Simulation summary

4H polytype of SiC containing 10^18.2 Al dopant atoms/cm³ after 2100 °C growth in a 10^−1 bar hydrogen ambient with anion share 1 followed by annealing at 1200 °C; VASP (PBEsol with hybrid band edges) (remark: hydrogen from H2 or its compound with the anion, whichever gives it the lower chemical potential); log10 of the holes per cm³: 16.01; acceptor level: 0.354 eV; supersaturation: -1.53 eV